Relaxed structures from a DFT study of these cases:
- an N vacancy with added 2 H near the interface of Al2O3 on GaN(0001)
- an N vacancy near the interface of Al2O3 on GaN(0001)

They can include metastable forms and reference structures, such as a clean host or a free molecule. Learned potentials proposed many of the starting structures, and made any amorphous part.

A periodic cell (Al52Ga75H6N74O79, charge +2, net moment 1 μB), relaxed in HSE06:
286
Lattice="11.4785 0 0 -0.4415 11.47 0 -0.3313 -0.3754 23.6772" pbc="T T T"
N 0.783 10.081 0.037
N 8.753 2.467 0.127
N 2.578 3.991 0.072
N 11.014 4.743 0.098
N 0.359 1.672 0.202
N 4.668 6.278 0.178
N 6.945 8.549 0.175
N 3.902 9.382 0.178
N 6.546 0.182 0.265
H 7.323 5.604 0.341
N 1.651 7.065 0.25
N 10.002 7.769 0.319
N 9.151 10.876 0.295
N 5.738 3.256 0.382
Ga 2.174 2.192 0.732
Ga 2.538 10.639 0.745
Ga 5.166 1.424 0.823
Ga 10.515 2.989 0.79
Ga 4.304 4.506 0.835
Ga 1.268 5.232 0.803
Ga 3.423 7.611 0.831
Ga 0.316 8.354 0.847
Ga 10.965 11.329 0.816
Ga 8.312 0.72 0.887
Ga 7.559 3.778 0.933
Ga 9.703 5.925 0.918
Ga 6.383 6.851 0.886
Ga 8.675 9.067 0.921
Ga 5.655 9.844 0.852
N 2.128 2.209 2.689
N 10.519 2.976 2.735
N 1.241 5.263 2.741
N 2.545 10.634 2.705
N 10.959 11.379 2.748
N 8.297 0.708 2.803
N 5.192 1.44 2.754
N 7.438 3.758 2.829
N 4.316 4.503 2.764
N 9.645 6.031 2.831
N 6.517 6.811 2.799
N 3.434 7.576 2.761
N 0.354 8.339 2.772
N 8.723 9.097 2.83
N 5.651 9.867 2.779
Ga 6.526 0.184 3.425
Ga 3.426 0.934 3.393
Ga 0.369 1.695 3.383
Ga 5.644 3.226 3.405
Ga 2.552 3.979 3.401
Ga 10.971 4.74 3.439
Ga 7.861 5.548 3.448
Ga 4.743 6.291 3.423
Ga 1.67 7.05 3.411
Ga 10.073 7.832 3.439
Ga 3.868 9.37 3.395
Ga 0.804 10.119 3.416
Ga 9.19 10.89 3.427
Ga 8.772 2.476 3.453
Ga 6.958 8.598 3.458
N 3.429 0.938 5.331
N 0.358 1.694 5.329
N 5.652 3.231 5.338
N 2.546 3.987 5.341
N 4.76 6.299 5.35
N 1.668 7.045 5.348
N 3.872 9.363 5.335
N 6.532 0.185 5.353
N 8.759 2.47 5.378
N 10.956 4.749 5.371
N 7.858 5.537 5.368
N 10.071 7.82 5.37
N 6.972 8.6 5.38
N 0.793 10.109 5.35
N 9.193 10.886 5.362
Ga -0.078 -0.083 6.01
Ga 8.301 0.678 6.004
Ga 5.194 1.448 5.981
Ga 2.11 2.203 6.001
Ga 10.53 2.962 6.019
Ga 7.419 3.746 5.988
Ga 4.318 4.505 5.963
Ga 1.237 5.267 6.017
Ga 9.629 6.034 6.002
Ga 6.532 6.811 5.992
Ga 3.43 7.578 5.977
Ga 0.356 8.329 6.009
Ga 8.753 9.101 6.008
Ga 5.636 9.876 5.994
Ga 2.548 10.63 5.998
N 8.301 0.669 7.94
N 5.183 1.45 7.914
N 2.103 2.201 7.947
N 7.423 3.743 7.923
N 4.32 4.514 7.891
N 9.619 6.025 7.937
N 6.545 6.82 7.92
N 3.43 7.578 7.913
N 8.771 9.096 7.944
N 5.637 9.885 7.928
N 2.538 10.629 7.934
N -0.068 -0.095 7.956
N 10.533 2.953 7.961
N 1.228 5.264 7.974
N 0.356 8.316 7.95
Ga 5.641 3.235 8.518
Ga 4.771 6.305 8.502
Ga 6.984 8.621 8.536
Ga 6.519 0.205 8.576
Ga 3.429 0.931 8.591
Ga 0.359 1.665 8.641
Ga 8.748 2.455 8.552
Ga 2.579 3.978 8.555
Ga 10.916 4.752 8.593
Ga 7.851 5.534 8.57
Ga 1.684 7.061 8.588
Ga 10.076 7.795 8.597
Ga 3.868 9.366 8.554
Ga 0.796 10.085 8.622
Ga 9.204 10.882 8.598
N 5.637 3.252 10.437
N 4.784 6.323 10.416
N 6.497 0.251 10.519
N 3.404 0.923 10.536
N 8.751 2.461 10.479
N 2.609 3.973 10.506
N 7.821 5.537 10.522
N 10.079 7.761 10.541
N 6.996 8.667 10.46
N 3.86 9.375 10.485
N 9.223 10.89 10.539
N 0.353 1.631 10.625
N 10.888 4.747 10.558
N 1.706 7.031 10.562
N 0.805 10.02 10.578
Ga 7.4 3.723 11.038
Ga 1.237 5.218 10.995
Ga 10.488 2.929 11.127
Ga 4.384 4.558 11.062
Ga 6.514 6.868 11.068
Ga 3.496 7.589 11.086
Ga 8.78 9.112 11.094
Ga 5.639 9.922 11.061
Ga 8.291 0.681 11.173
Ga 5.149 1.518 11.162
Ga 2.129 2.209 11.189
Ga 0.349 8.24 11.247
Ga 2.542 10.61 11.195
Ga 9.546 6.027 11.253
Ga -0.504 11.269 11.299
H 8.347 0.67 12.714
O 1.14 5.024 12.826
O 6.574 7.378 12.834
O 4.774 1.927 12.935
O 7.323 3.356 12.855
O 4.801 4.787 12.899
O 3.882 7.504 12.888
O 9.072 8.96 12.923
O 5.333 9.988 12.873
O 1.827 2.439 13.028
O 10.415 2.996 13.062
O 9.048 6.153 13.106
O -0.248 10.694 13.096
O 2.551 10.82 13.075
O 0.245 7.855 13.152
Al 8.13 7.667 13.641
Al 5.607 3.299 13.697
Al 8.745 2.877 13.834
Al 0.527 3.585 13.756
Al 5.29 8.382 13.791
Al 4.049 6.064 13.902
Al 0.872 6.382 13.905
Al 4.156 10.882 13.912
Al 10.571 9.182 14.053
Al 1.133 11.117 14.287
Al 2.849 2.369 14.48
O 8.665 1.332 14.751
O -0.264 5.24 14.791
Al 9.38 5.747 14.85
O 2.446 6.201 14.756
O 6.969 8.626 14.839
O 4.094 3.594 14.922
O 5.547 0.445 14.98
O 4.237 9.416 14.959
O 8.992 4.026 15.112
O 5.084 6.862 15.065
O 9.703 7.632 15.079
O 3.047 0.716 15.183
O 0.412 0.772 15.163
O 6.648 2.959 15.184
O 0.728 9.625 15.243
O 9.451 10.23 15.218
Al 10.142 0.481 15.349
O 1.347 3.135 15.347
Al 7.025 1.17 15.557
O 7.58 5.977 15.586
Al 7.962 9.637 15.92
Al 6.517 7.323 16.088
Al 7.49 4.235 16.158
Al 4.511 0.805 16.435
Al 2.434 6.488 16.494
O 7.257 11.09 16.541
Al 0.585 1.961 16.578
Al 4.312 3.944 16.624
Al -0.119 5.035 16.573
Al 4.073 9.151 16.639
O 10.32 1.406 16.843
O 9.773 5.829 16.905
O 0.775 6.448 16.924
O 2.592 8.209 16.875
Al 0.992 9.114 16.892
Al 9.654 7.625 16.95
O 5.902 4.604 17.127
O 7.999 8.266 17.057
O 6.128 1.425 17.179
O 3.777 2.34 17.155
O 5.355 8.087 17.34
O 3.228 5.179 17.393
O 3.959 10.749 17.448
O -0.034 3.536 17.498
O 10.789 8.897 17.451
O 8.497 3.818 17.697
Al 7.129 0.349 18.044
Al 9.539 2.445 17.997
O 1.482 1.351 18.09
Al 9.106 5.375 18.55
O 1.552 9.855 18.502
Al 3.012 2.212 18.7
O 8.456 1.194 18.757
Al 5.847 4.783 18.861
O 9.695 7.202 18.982
Al 5.074 7.734 19.047
Al 10.249 9.287 19.119
O 5.89 10.795 19.248
Al 1.497 -0.058 19.253
O 2.1 3.64 19.311
Al 2.938 5.291 19.318
O 4.653 6.062 19.34
Al 4.061 10.667 19.331
O 4.825 3.42 19.369
Al 0.264 3.48 19.378
O 3.739 8.827 19.446
O 8.662 10.119 19.388
O -0.66 11.016 19.367
O 10.528 2.197 19.503
O 10.657 4.944 19.458
O 7.475 5.279 19.463
O 1.667 6.616 19.481
O 3.366 0.651 19.586
Al 9.813 0.501 19.689
Al 1.934 8.426 19.656
Al -0.213 6.66 19.809
Al 7.088 9.693 19.892
O 6.497 8.086 19.966
O 0.096 8.495 20.095
Al 5.185 3.022 21.012
O 1.6 -0.266 21.163
O 3.118 5.085 21.239
Al 7.569 5.137 21.22
O 0.549 3.641 21.302
O 3.974 10.639 21.306
O 9.223 0.636 21.421
O 6.607 2.15 21.421
O 10.74 6.303 21.549
O 2.03 8.649 21.471
O 3.562 2.349 21.555
O 8.853 3.914 21.586
O 5.84 4.744 21.567
Al 3.209 0.485 21.682
O 7.221 9.724 21.666
O 7.947 6.782 21.805
O 4.814 7.624 21.756
O 9.982 9.21 21.769
Al 0.468 9.58 21.77
Al 8.262 2.143 21.931
Al 2.268 3.643 21.858
Al 10.589 4.518 21.901
Al 6.6 8.042 21.916
Al 4.483 5.883 22.004
Al 3.656 9.014 21.993
Al 9.584 7.473 22.173
Al 8.742 10.46 22.153
H 6.213 -0.211 22.923
H 0.012 1.28 22.861
H 1.321 6.727 22.91
H 5.609 2.764 23.074
N 3.132 0.543 23.664

A periodic cell (Al52Ga75H6N74O79, charge +1), relaxed in HSE06:
286
Lattice="11.4785 0 0 -0.4415 11.47 0 -0.3313 -0.3754 23.6772" pbc="T T T"
N 0.794 10.109 0.028
N 8.758 2.405 0.091
N 2.511 4.025 0.074
N 10.881 4.827 0.137
N 6.531 0.193 0.225
N 0.327 1.716 0.193
N 4.812 6.268 0.194
N 6.96 8.608 0.164
N 3.902 9.367 0.185
N 1.69 7.07 0.255
N 10.076 7.885 0.3
N 9.165 10.886 0.272
Ga 7.306 3.602 0.59
Ga 5.122 1.471 0.673
Ga 2.15 2.207 0.702
H 8.03 6.231 0.747
Ga 2.539 10.636 0.741
Ga 10.456 3.018 0.783
Ga 4.304 4.471 0.761
Ga 1.214 5.253 0.804
Ga 3.482 7.583 0.83
Ga 0.374 8.401 0.842
Ga 5.648 9.874 0.832
Ga 10.967 11.359 0.795
Ga 8.305 0.705 0.851
Ga 6.482 6.933 0.93
Ga 8.695 9.112 0.906
Ga 9.71 6.137 0.953
N 7.4 3.776 2.593
N 5.184 1.463 2.658
N 2.111 2.218 2.67
N 10.5 2.995 2.725
N 4.303 4.512 2.715
N 1.225 5.278 2.742
N 2.542 10.639 2.705
N 10.953 11.392 2.736
N 8.286 0.711 2.773
N 9.646 6.047 2.846
N 6.502 6.833 2.828
N 3.433 7.578 2.76
N 0.357 8.354 2.774
N 8.723 9.11 2.823
N 5.645 9.879 2.766
Ga 3.431 0.954 3.347
Ga 5.644 3.241 3.316
Ga 6.504 0.21 3.375
Ga 0.353 1.712 3.363
Ga 8.72 2.511 3.356
Ga 2.547 3.987 3.367
Ga 10.962 4.751 3.431
Ga 7.841 5.526 3.37
Ga 4.733 6.286 3.404
Ga 1.668 7.06 3.406
Ga 10.072 7.854 3.447
Ga 3.866 9.376 3.383
Ga 0.8 10.137 3.411
Ga 9.183 10.911 3.411
Ga 6.957 8.623 3.459
N 6.518 0.197 5.317
N 3.425 0.951 5.301
N 0.347 1.706 5.315
N 8.736 2.49 5.309
N 5.65 3.242 5.275
N 2.541 3.995 5.319
N 7.849 5.529 5.313
N 4.751 6.301 5.338
N 1.663 7.054 5.347
N 3.867 9.369 5.328
N 0.786 10.121 5.349
N 10.95 4.758 5.365
N 10.065 7.832 5.374
N 6.969 8.612 5.38
N 9.186 10.9 5.351
Ga 5.188 1.465 5.947
Ga 4.316 4.505 5.935
Ga -0.085 -0.07 6.001
Ga 8.287 0.7 5.964
Ga 2.103 2.213 5.978
Ga 10.507 2.97 5.986
Ga 7.406 3.752 5.957
Ga 1.232 5.272 6.006
Ga 9.612 6.037 5.978
Ga 6.53 6.809 5.962
Ga 3.428 7.583 5.97
Ga 0.353 8.338 6.008
Ga 8.748 9.117 6.004
Ga 5.629 9.891 5.978
Ga 2.546 10.645 5.981
N 8.295 0.681 7.912
N 5.177 1.461 7.89
N 2.097 2.208 7.933
N 10.519 2.958 7.939
N 7.414 3.749 7.899
N 4.316 4.516 7.872
N 9.609 6.03 7.921
N 6.543 6.823 7.9
N 3.427 7.583 7.91
N 8.767 9.104 7.942
N 5.631 9.894 7.916
N 2.534 10.637 7.924
N -0.073 -0.087 7.951
N 1.222 5.269 7.967
N 0.353 8.322 7.951
Ga 8.738 2.463 8.541
Ga 5.637 3.241 8.508
Ga 2.575 3.983 8.546
Ga 4.77 6.306 8.492
Ga 6.978 8.626 8.523
Ga 3.864 9.374 8.548
Ga 6.514 0.215 8.558
Ga 3.425 0.94 8.581
Ga 0.351 1.677 8.63
Ga 10.907 4.755 8.58
Ga 7.844 5.536 8.561
Ga 1.68 7.064 8.587
Ga 10.069 7.797 8.591
Ga 0.793 10.094 8.62
Ga 9.196 10.894 8.587
N 5.633 3.258 10.43
N 4.785 6.323 10.412
N 6.492 0.256 10.503
N 3.401 0.929 10.532
N 8.744 2.465 10.471
N 2.604 3.979 10.502
N 7.816 5.537 10.518
N 10.073 7.759 10.54
N 6.991 8.672 10.451
N 3.856 9.381 10.483
N 9.22 10.896 10.532
N 0.347 1.64 10.621
N 10.879 4.749 10.55
N 1.703 7.033 10.564
N 0.805 10.024 10.58
Ga 7.393 3.724 11.048
Ga 1.228 5.219 11
Ga 10.478 2.934 11.136
Ga 4.38 4.56 11.069
Ga 6.515 6.875 11.068
Ga 3.495 7.592 11.084
Ga 8.777 9.116 11.091
Ga 5.635 9.929 11.061
Ga 8.284 0.685 11.169
Ga 5.148 1.523 11.161
Ga 2.125 2.216 11.194
Ga 2.542 10.618 11.206
Ga 9.538 6.025 11.264
Ga 0.343 8.24 11.252
Ga -0.506 11.276 11.3
H 8.33 0.666 12.709
O 1.107 5.022 12.829
O 6.592 7.387 12.833
O 4.791 1.92 12.936
O 7.316 3.358 12.866
O 4.775 4.77 12.916
O 3.897 7.509 12.883
O 9.084 8.965 12.92
O 5.34 9.997 12.876
O 1.836 2.446 13.034
O 10.401 2.995 13.072
O 9.038 6.137 13.123
O -0.239 10.706 13.097
O 2.563 10.83 13.09
O 0.234 7.848 13.159
Al 5.603 3.288 13.73
Al 8.152 7.674 13.652
Al 0.517 3.581 13.776
Al 5.306 8.386 13.799
Al 8.728 2.881 13.868
Al 4.047 6.072 13.905
Al 0.851 6.373 13.926
Al 4.17 10.891 13.934
Al 10.582 9.198 14.06
Al 1.142 11.12 14.308
Al 2.843 2.374 14.507
O 2.444 6.191 14.746
O 8.668 1.322 14.76
O -0.279 5.227 14.811
O 6.977 8.615 14.848
Al 9.349 5.729 14.89
O 5.54 0.459 15.01
O 4.115 3.563 14.977
O 4.261 9.417 14.97
O 5.09 6.86 15.062
O 9.649 7.616 15.091
O 3.052 0.727 15.215
O 0.436 0.767 15.188
O 6.656 2.954 15.209
O 8.969 4.017 15.15
O 0.722 9.606 15.232
O 9.459 10.237 15.219
O 1.359 3.133 15.349
Al 10.162 0.492 15.367
Al 7.03 1.159 15.585
O 7.539 5.938 15.669
Al 7.974 9.632 15.927
Al 6.512 7.319 16.114
Al 7.463 4.206 16.249
Al 4.508 0.823 16.491
Al 2.442 6.481 16.491
O 7.26 11.078 16.548
Al 0.637 1.97 16.632
Al -0.127 5.057 16.605
Al 4.316 3.932 16.693
Al 4.087 9.149 16.655
O 10.347 1.432 16.842
O 9.759 5.817 16.935
O 0.764 6.501 16.872
O 2.611 8.2 16.851
Al 0.988 9.059 16.879
Al 9.624 7.603 16.987
O 7.982 8.273 17.076
O 6.151 1.416 17.206
O 3.807 2.344 17.272
O 5.898 4.492 17.311
O 3.214 5.183 17.405
O 5.346 8.054 17.357
O 10.779 8.873 17.431
O 0.013 3.558 17.505
O 3.986 10.739 17.466
O 8.516 3.801 17.733
Al 9.55 2.432 18.014
Al 7.143 0.33 18.067
O 1.52 1.403 18.144
O 1.556 9.832 18.471
Al 9.088 5.346 18.617
O 8.489 1.16 18.746
Al 3.239 2.292 18.939
O 9.682 7.194 18.995
Al 5.832 4.619 19.1
Al 5.076 7.669 19.063
Al 10.278 9.294 19.098
Al 1.532 -0.045 19.204
O 5.917 10.75 19.255
O -0.633 11.011 19.292
Al 0.291 3.463 19.379
O 2.115 3.673 19.38
O 10.693 4.95 19.444
Al 2.917 5.309 19.368
O 4.635 6.003 19.388
O 3.752 8.798 19.448
O 8.688 10.095 19.366
Al 4.092 10.638 19.357
O 10.548 2.188 19.495
O 1.661 6.628 19.463
O 3.389 0.585 19.602
O 7.501 5.191 19.576
Al 1.938 8.431 19.65
Al 9.856 0.482 19.665
O 4.774 3.273 19.651
Al -0.212 6.658 19.807
Al 7.123 9.636 19.863
O 6.513 8.034 19.962
O 0.104 8.491 20.077
O 1.569 -0.301 21.128
O 6.734 2.147 21.332
O 0.513 3.63 21.33
O 3.059 5.134 21.318
O 3.972 10.619 21.33
O 9.304 0.602 21.396
Al 7.584 5.024 21.364
O 3.381 2.278 21.542
Al 5.204 2.942 21.519
O 8.969 3.843 21.521
O 5.803 4.78 21.505
O 2.03 8.634 21.472
O 10.758 6.311 21.552
O 7.263 9.688 21.636
Al 3.148 0.448 21.664
O 10.01 9.215 21.746
O 4.825 7.631 21.761
Al 0.467 9.573 21.756
Al 8.349 2.111 21.883
Al 2.223 3.644 21.851
Al 10.588 4.53 21.912
O 7.97 6.747 21.853
Al 6.622 8.017 21.906
Al 4.491 5.89 21.996
Al 3.655 9 22.001
Al 8.767 10.449 22.13
Al 9.598 7.486 22.156
H 6.227 -0.222 22.884
H -0.028 1.319 22.851
H 1.356 6.731 22.914
H 7.375 4.411 23.253
N 3.069 0.512 23.645
N 5.195 2.837 23.63

A periodic cell (Al52Ga75H6N74O79, net moment 1 μB), relaxed in HSE06:
286
Lattice="11.4785 0 0 -0.4415 11.47 0 -0.3313 -0.3754 23.6772" pbc="T T T"
N 0.793 10.118 0.035
N 8.742 2.441 0.107
N 2.515 4.013 0.076
N 10.953 4.801 0.141
N 6.531 0.179 0.233
N 0.321 1.706 0.203
N 4.679 6.286 0.171
N 6.943 8.543 0.187
N 3.895 9.38 0.193
N 1.654 7.083 0.271
N 10.079 7.888 0.312
N 9.148 10.882 0.286
Ga 7.287 3.713 0.582
Ga 5.135 1.479 0.665
Ga 2.146 2.207 0.704
H 8.083 6.062 0.719
Ga 2.539 10.647 0.745
Ga 10.458 3.026 0.786
Ga 4.301 4.484 0.752
Ga 1.235 5.254 0.814
Ga 3.445 7.599 0.832
Ga 5.66 9.837 0.836
Ga 10.955 11.354 0.8
Ga 8.298 0.727 0.85
Ga 9.701 6.092 0.917
Ga 6.472 6.761 0.886
Ga 0.354 8.409 0.853
Ga 8.672 9.082 0.908
N 7.413 3.786 2.605
N 5.189 1.476 2.656
N 2.112 2.223 2.676
N 10.508 3.001 2.733
N 4.307 4.518 2.716
N 2.544 10.651 2.712
N 10.953 11.397 2.744
N 8.288 0.72 2.777
N 1.238 5.283 2.755
N 6.498 6.846 2.835
N 3.427 7.59 2.77
N 0.361 8.367 2.788
N 8.722 9.114 2.83
N 5.644 9.888 2.773
N 9.67 6.058 2.853
Ga 3.438 0.964 3.344
Ga 5.656 3.256 3.309
Ga 6.506 0.217 3.368
Ga 0.354 1.717 3.363
Ga 8.725 2.522 3.352
Ga 2.556 3.993 3.368
Ga 10.968 4.763 3.431
Ga 7.851 5.548 3.351
Ga 4.74 6.298 3.396
Ga 1.668 7.069 3.409
Ga 10.074 7.854 3.441
Ga 6.951 8.617 3.446
Ga 3.868 9.383 3.382
Ga 0.802 10.146 3.414
Ga 9.179 10.912 3.406
N 6.52 0.205 5.318
N 3.43 0.958 5.304
N 0.35 1.71 5.321
N 8.74 2.495 5.315
N 5.655 3.249 5.277
N 2.545 3.999 5.326
N 7.854 5.537 5.313
N 4.75 6.307 5.341
N 3.868 9.376 5.334
N 10.956 4.761 5.374
N 1.663 7.06 5.357
N 10.068 7.841 5.38
N 6.97 8.621 5.382
N 0.789 10.129 5.356
N 9.187 10.906 5.354
Ga 5.192 1.474 5.943
Ga 4.321 4.511 5.932
Ga -0.085 -0.065 5.999
Ga 8.29 0.707 5.96
Ga 2.106 2.218 5.977
Ga 10.51 2.975 5.985
Ga 7.412 3.762 5.95
Ga 1.236 5.277 6.005
Ga 9.616 6.043 5.971
Ga 6.533 6.815 5.951
Ga 3.43 7.588 5.968
Ga 0.353 8.344 6.007
Ga 8.748 9.122 5.999
Ga 5.633 9.897 5.973
Ga 2.55 10.652 5.98
N 8.296 0.686 7.914
N 5.179 1.466 7.892
N 2.099 2.212 7.937
N 10.521 2.962 7.944
N 7.416 3.754 7.9
N 4.318 4.52 7.875
N 9.611 6.034 7.923
N 6.544 6.827 7.899
N 3.429 7.588 7.914
N 8.768 9.109 7.944
N 5.633 9.899 7.917
N 2.536 10.643 7.928
N -0.072 -0.083 7.954
N 1.224 5.272 7.973
N 0.354 8.326 7.955
Ga 8.739 2.468 8.539
Ga 5.64 3.246 8.506
Ga 2.577 3.988 8.546
Ga 4.773 6.311 8.489
Ga 6.978 8.63 8.519
Ga 3.866 9.379 8.545
Ga 6.515 0.219 8.556
Ga 3.427 0.945 8.58
Ga 0.352 1.681 8.63
Ga 10.908 4.759 8.578
Ga 7.846 5.541 8.557
Ga 1.681 7.068 8.586
Ga 10.069 7.801 8.589
Ga 0.794 10.098 8.618
Ga 9.196 10.897 8.585
N 5.634 3.26 10.431
N 4.785 6.325 10.413
N 6.492 0.258 10.504
N 3.402 0.932 10.534
N 8.744 2.468 10.473
N 2.605 3.982 10.505
N 7.816 5.54 10.519
N 10.073 7.761 10.542
N 6.991 8.676 10.451
N 3.857 9.384 10.483
N 9.22 10.897 10.533
N 0.348 1.642 10.624
N 10.879 4.751 10.552
N 1.703 7.035 10.567
N 0.805 10.025 10.581
Ga 7.394 3.727 11.049
Ga 1.227 5.221 11.002
Ga 10.479 2.936 11.138
Ga 4.381 4.563 11.069
Ga 6.515 6.878 11.067
Ga 3.496 7.595 11.083
Ga 8.776 9.117 11.091
Ga 5.635 9.932 11.063
Ga 8.284 0.687 11.168
Ga 5.149 1.526 11.162
Ga 2.126 2.219 11.194
Ga 2.542 10.619 11.204
Ga 9.538 6.027 11.267
Ga 0.343 8.242 11.253
Ga -0.506 11.276 11.299
H 8.329 0.665 12.708
O 1.1 5.02 12.83
O 6.591 7.39 12.832
O 4.793 1.919 12.939
O 7.314 3.358 12.868
O 4.773 4.771 12.918
O 3.899 7.513 12.882
O 9.082 8.961 12.92
O 5.335 10.004 12.879
O 1.841 2.447 13.033
O 10.4 2.992 13.075
O 9.037 6.135 13.127
O -0.241 10.698 13.094
O 2.559 10.824 13.088
O 0.229 7.843 13.161
Al 5.602 3.288 13.738
Al 8.15 7.671 13.657
Al 0.518 3.578 13.781
Al 5.305 8.391 13.802
Al 8.725 2.882 13.872
Al 4.046 6.076 13.903
Al 0.843 6.367 13.932
Al 4.162 10.898 13.941
Al 10.578 9.192 14.063
Al 1.138 11.113 14.306
Al 2.848 2.37 14.509
O 2.442 6.191 14.738
O 8.666 1.319 14.756
O -0.282 5.218 14.817
O 6.975 8.616 14.848
Al 9.344 5.727 14.9
O 5.544 0.46 15.014
O 4.121 3.559 14.981
O 4.26 9.421 14.973
O 5.088 6.864 15.059
O 9.644 7.616 15.094
O 3.06 0.717 15.205
O 0.434 0.764 15.177
O 6.657 2.952 15.215
O 8.964 4.016 15.153
O 0.714 9.601 15.232
O 9.455 10.236 15.213
O 1.366 3.123 15.345
Al 10.16 0.489 15.362
Al 7.033 1.157 15.594
O 7.53 5.935 15.666
Al 7.974 9.629 15.93
Al 6.508 7.319 16.118
Al 7.46 4.205 16.263
Al 4.514 0.822 16.498
Al 2.438 6.483 16.485
Al 0.635 1.964 16.629
Al -0.136 5.061 16.617
O 7.263 11.075 16.551
Al 4.324 3.932 16.702
Al 4.083 9.149 16.66
O 10.344 1.427 16.833
O 2.606 8.202 16.839
O 9.746 5.816 16.932
O 0.755 6.514 16.852
Al 0.979 9.05 16.881
Al 9.618 7.6 17.003
O 7.975 8.267 17.074
O 6.158 1.41 17.213
O 3.811 2.339 17.268
O 5.903 4.491 17.33
O 3.21 5.184 17.386
O 5.342 8.054 17.355
O 10.767 8.879 17.433
O 0.008 3.547 17.489
O 3.989 10.739 17.466
O 8.521 3.795 17.734
Al 9.559 2.428 18.014
Al 7.15 0.323 18.077
O 1.518 1.382 18.122
O 1.548 9.826 18.466
Al 9.083 5.337 18.633
O 8.497 1.157 18.747
Al 3.253 2.293 18.945
O 9.681 7.196 18.988
Al 5.835 4.624 19.136
Al 5.071 7.669 19.067
Al 10.269 9.29 19.109
Al 1.528 -0.049 19.2
O 2.115 3.669 19.335
O 5.918 10.748 19.262
O -0.639 11.005 19.298
Al 0.297 3.465 19.375
O 10.716 4.96 19.402
Al 2.911 5.306 19.36
O 4.623 6.004 19.367
O 1.659 6.634 19.446
O 3.745 8.801 19.433
O 8.678 10.091 19.372
Al 4.091 10.637 19.364
O 10.565 2.178 19.485
O 3.385 0.581 19.594
O 4.773 3.263 19.645
O 7.513 5.173 19.601
Al 9.856 0.482 19.681
Al 1.935 8.432 19.653
Al -0.213 6.657 19.809
Al 7.117 9.627 19.883
O 6.51 8.027 19.958
O 0.102 8.487 20.078
O 1.568 -0.303 21.126
O 6.748 2.179 21.319
O 0.53 3.631 21.305
O 3.042 5.126 21.286
O 3.966 10.619 21.327
O 9.296 0.596 21.407
Al 7.595 4.991 21.412
O 3.374 2.276 21.526
Al 5.207 2.953 21.524
O 9.03 3.811 21.472
O 5.774 4.796 21.473
O 10.757 6.298 21.546
O 2.028 8.637 21.473
Al 3.144 0.449 21.668
O 4.813 7.636 21.748
O 10.009 9.211 21.748
O 7.255 9.673 21.652
O 7.976 6.749 21.838
Al 0.462 9.574 21.767
Al 8.357 2.128 21.897
Al 2.225 3.642 21.862
Al 10.611 4.515 21.936
Al 6.62 7.99 21.932
Al 4.456 5.896 21.997
Al 3.652 9.002 22.015
Al 8.76 10.44 22.145
Al 9.596 7.471 22.173
H 6.23 -0.239 22.892
H -0.034 1.312 22.862
H 1.327 6.737 22.93
H 7.472 4.382 23.1
N 3.072 0.52 23.646
N 5.194 2.848 23.611
